cubic Laves phase LaAl2
functional: DFT (r2SCAN)
square root of the Fermi-surface average of v_F²: 4.54 10⁵ m/s
intraband plasma frequency for a-axis polarisation: 3.84 eV
Drude plasma frequency for E ∥ b: 3.84 eV
c-axis plasma energy ħω_p: 3.84 eV

Al3 Pd1 in #11
functional: DFT (r2SCAN)
square root of the Fermi-surface average of v_F²: 7.89 10⁵ m/s
intraband plasma frequency for a-axis polarisation: 6.70 eV
Drude plasma frequency for E ∥ b: 4.77 eV
c-axis plasma energy ħω_p: 4.29 eV

Ge1 Ni1 Sc1 in #62
functional: DFT (r2SCAN)
square root of the Fermi-surface average of v_F²: 4.11 10⁵ m/s
intraband plasma frequency for a-axis polarisation: 3.15 eV
Drude plasma frequency for E ∥ b: 4.45 eV
c-axis plasma energy ħω_p: 2.82 eV

Si1 Ti1 W1 in #62
functional: DFT (r2SCAN)
square root of the Fermi-surface average of v_F²: 3.85 10⁵ m/s
intraband plasma frequency for a-axis polarisation: 3.66 eV
Drude plasma frequency for E ∥ b: 2.78 eV
c-axis plasma energy ħω_p: 3.29 eV

full-Heusler Co2TiGa
functional: DFT (r2SCAN)
square root of the Fermi-surface average of v_F²: 5.18 10⁵ m/s
intraband plasma frequency for a-axis polarisation: 3.79 eV
Drude plasma frequency for E ∥ b: 3.79 eV
c-axis plasma energy ħω_p: 3.79 eV

In3 Rh4 Ti1 in #139
functional: DFT (r2SCAN)
square root of the Fermi-surface average of v_F²: 4.45 10⁵ m/s
intraband plasma frequency for a-axis polarisation: 3.03 eV
Drude plasma frequency for E ∥ b: 3.03 eV
c-axis plasma energy ħω_p: 5.22 eV

Be2 Cu1 Rh1 in #123
functional: DFT (r2SCAN)
square root of the Fermi-surface average of v_F²: 7.80 10⁵ m/s
intraband plasma frequency for a-axis polarisation: 7.21 eV
Drude plasma frequency for E ∥ b: 7.21 eV
c-axis plasma energy ħω_p: 5.52 eV

Al5 Co6 Ge1 in #65
functional: DFT (r2SCAN)
square root of the Fermi-surface average of v_F²: 6.18 10⁵ m/s

Co1 Ga1 Th1 in #189
functional: DFT (r2SCAN)
square root of the Fermi-surface average of v_F²: 3.14 10⁵ m/s
intraband plasma frequency for a-axis polarisation: 2.63 eV
Drude plasma frequency for E ∥ b: 2.63 eV
c-axis plasma energy ħω_p: 3.65 eV

TaRh in Pmma
functional: DFT (r2SCAN)
square root of the Fermi-surface average of v_F²: 4.62 10⁵ m/s
intraband plasma frequency for a-axis polarisation: 3.99 eV
Drude plasma frequency for E ∥ b: 6.03 eV
c-axis plasma energy ħω_p: 5.32 eV

Al3 La1 Ni2 in #191
functional: DFT (r2SCAN)
square root of the Fermi-surface average of v_F²: 5.01 10⁵ m/s
intraband plasma frequency for a-axis polarisation: 4.79 eV
Drude plasma frequency for E ∥ b: 4.79 eV
c-axis plasma energy ħω_p: 4.97 eV

full-Heusler Co2TiGe
functional: DFT (r2SCAN)
square root of the Fermi-surface average of v_F²: 4.57 10⁵ m/s
intraband plasma frequency for a-axis polarisation: 2.95 eV
Drude plasma frequency for E ∥ b: 2.95 eV
c-axis plasma energy ħω_p: 2.95 eV

Ca1 Rh5 Sc4 in #123
functional: DFT (r2SCAN)
square root of the Fermi-surface average of v_F²: 7.09 10⁵ m/s
intraband plasma frequency for a-axis polarisation: 4.32 eV
Drude plasma frequency for E ∥ b: 4.32 eV
c-axis plasma energy ħω_p: 4.76 eV

Al5 Hf2 Zn1 in #55
functional: DFT (r2SCAN)
square root of the Fermi-surface average of v_F²: 7.78 10⁵ m/s
intraband plasma frequency for a-axis polarisation: 5.40 eV
Drude plasma frequency for E ∥ b: 5.26 eV
c-axis plasma energy ħω_p: 5.26 eV

YFe5Al7 in Imm2
functional: DFT (r2SCAN)
square root of the Fermi-surface average of v_F²: 3.66 10⁵ m/s
intraband plasma frequency for a-axis polarisation: 2.31 eV
Drude plasma frequency for E ∥ b: 2.90 eV
c-axis plasma energy ħω_p: 3.75 eV

Cu3 Y2 in #63
functional: DFT (r2SCAN)
square root of the Fermi-surface average of v_F²: 4.29 10⁵ m/s
intraband plasma frequency for a-axis polarisation: 3.67 eV
Drude plasma frequency for E ∥ b: 2.89 eV
c-axis plasma energy ħω_p: 4.70 eV